First-principles data

We ran r2SCAN+rVV10 on a Fm-3m Ag (110)/Cc BiScO3 (010) junction and found that its minimum distance across the interface d_min is 2.21 Å.
When I4/mmm TiAl3(001) on R3c BiFeO3(11-20) is calculated with r2SCAN+rVV10, the minimum distance across the interface d_min is 1.80 Å.
When a Fm-3m NiSi2 (111)/P4/nmm InBi (001) junction, fit 2 is calculated with r2SCAN+rVV10, the work of separation W_sep is 0.656 J/m², the minimum distance across the interface d_min is 2.74 Å and the junction contact potential is 0.361 eV.
We ran r2SCAN+rVV10 with HSE06 band edges on C2/m TaSb2 (001) deposited on Fm-3m Rb2Te (111) (remark: this method failed a lab check: a barrier's change between two metals on one substrate) and found that its Schottky barrier height for electrons is 1.30 eV and its Schottky barrier height for holes is 1.22 eV.
We ran r2SCAN+rVV10 on a R32 Ga7Te10 (01-12)/Cmc21 BaMgF4 (010) junction and found that its work of separation W_sep is 0.245 J/m², its minimum distance across the interface d_min is 2.00 Å and its interface dipole potential step ΔV is 0.824 eV.
We ran r2SCAN+rVV10 on P63/mmc Re(0001) on P42/nmc HfO2(101) and found that its minimum distance across the interface d_min is 2.19 Å and its interface dipole potential step ΔV is 0.864 eV.
We ran r2SCAN+rVV10 on a Pnma PbBr2 (001)/R-3c Al2O3 (0001) junction and found that its work of separation W_sep is 0.855 J/m², its minimum distance across the interface d_min is 2.38 Å and its interface dipole potential step ΔV is -0.0393 eV.
We ran r2SCAN+rVV10 with HSE06 band edges on a film of R3c BiAlO3 (11-20) on P-4m2 CdZnTe2 (100) [zincblende (110)] and found that its hole barrier from the film into the substrate is -2.64 eV and its electron barrier from the substrate into the film is -0.488 eV.
We ran r2SCAN+rVV10 on a R-3m Tl2O (0001)/P6322 BaAl2O4 (0001) junction, fit 2 and found that its work of separation W_sep is 0.445 J/m², its minimum distance across the interface d_min is 2.92 Å and its interface dipole potential step ΔV is -0.334 eV.
When a W0.25Mo0.75S2/HfSe2 van der Waals heterostructure is calculated with HSE06 with r2SCAN's spin-orbit shift, the theoretical band gap of the bottom layer is 1.13 eV and the theoretical band gap of the top layer is 2.06 eV.
When a film of F-43m SiGe (110) on Pnma Rb2ZnCl4 (001) is calculated with r2SCAN+rVV10 with HSE06 band edges, the hole barrier from the film into the substrate is 4.40 eV and the electron barrier from the substrate into the film is -0.557 eV.
We ran r2SCAN+rVV10 with HSE06 band edges on a film of P3121 Te (10-10) on Fm-3m BaF2 (110) and found that its hole barrier from the film into the substrate is 4.45 eV and its electron barrier from the substrate into the film is -3.97 eV.